DFT results

According to r2SCAN+rVV10, RbMnFeS3 (#20) has a net magnetization of 0.00 Bohr magnetons per atom. According to r2SCAN+U+rVV10, Mn2WBr7 (#12) has a net magnetization of 1.30 Bohr magnetons per atom. At the r2SCAN level, Y2C2Te (#12) shows a net magnetization of 0.00 Bohr magnetons per atom. At the r2SCAN+rVV10 level, Sr2CuO2Cl2 (I4/mmm) shows a net magnetization of 0.00 Bohr magnetons per atom. According to r2SCAN+U, NaCo4F10 (C2/c) has a net magnetization of 0.47 Bohr magnetons per atom. At the r2SCAN level, CoPd3Pt2 (#189) shows a net magnetization of 0.70 Bohr magnetons per atom. According to r2SCAN, Ba7Al4Ge9 (Fmm2) has a net magnetization of 0.00 Bohr magnetons per atom. At the PBE level, Na2CrO4 (Fd-3m) shows a net magnetization of 0.00 Bohr magnetons per atom.